DFT-PBEsol run on Ba2P2O7 (space group C2/m), on the lattice of Sr2P2O7 (remark: without LO-TO splitting) finished: top zone-centre optical mode = 1108 cm-1
SevenNet-0+D3(BJ) (machine-learned potential) run on PtSnTiS₆ (space group R3, rhombohedral), +2.4% equibiaxial strain in (0001), other strain components zero (remark: doubtful: it relaxed to a cell whose proportions differ from the given one's by over 8%; without LO-TO splitting) finished: top zone-centre optical mode = 318 cm-1